Computed values

Sr2CuWO6 (strontium copper tungstate) [I4/m, no. 87] / r2SCAN / square root of the per-axis mean-square displacement (MSD) of Sr at 0 K: 0.042 Å / square root of the per-axis mean-square displacement (MSD) of Cu at 0 K: 0.039 Å / square root of the per-axis mean-square displacement (MSD) of W at 0 K: 0.027 Å / square root of the per-axis mean-square displacement (MSD) of O at 0 K: 0.060 Å
Ni7Si [Fm-3m, no. 225] / r2SCAN / square root of the per-axis mean-square displacement (MSD) of Ni at 0 K: 0.039 Å / square root of the per-axis mean-square displacement (MSD) of Si at 0 K: 0.049 Å